When an In atom (bonded to 5 O; 3.49 Å from the defect) at an O vacancy holding one H (charge -1; as H on metal; the missing O was bonded to 2 In and 1 Ga; nearest metals Ga at 1.7 Å, In at 2.6 Å, Ga at 3.2 Å, Zn at 3.3 Å and In at 3.5 Å) in a-InGaZnO₄ at a low density of 4.75 g/cm³ is calculated with r²SCAN (remark: such values missed their lab check, which had only other elements; a learned potential made the glass; it may ionize in a larger cell; metals trap two of the electrons, and in HSE06 such forms are almost never as stable as charge +1), the ¹¹⁵In NQCC (C_Q) is -146 MHz and the quadrupole asymmetry parameter η is 0.46.